DFT results

## Si-terminated CoSi2(111) with subsurface interstitial F, the most weakly bound atom of an adsorbed layer of 10.1 F atoms/nm² (5 per cell), with the others left on the surface, most stable site up to 2.58 Å deep
BEEF-vdW on rescaled rev-vdW-DF2 geometries results
remark: the same calculation in rev-vdW-DF2 missed its lab check on pure metals; the thin clean slab is slightly more stable with its upper planes slid; a whole plane shifted sideways, so it may depend on the slab's size; metastable, as a structure with a displaced host atom lies lower
energy relative to F on the surface: 3.56 eV

## subsurface interstitial F under the Al/Ni-terminated NiAl(110) surface, 1.4 F atoms/nm², most stable site 2.15 to 4.3 Å deep
r²SCAN+rVV10 on rescaled rev-vdW-DF2 geometries results
remark: the same calculation in rev-vdW-DF2 missed its lab check on pure metals; reference state: has an imaginary mode, so a lower structure may lie near
energy relative to F on the surface: 3.65 eV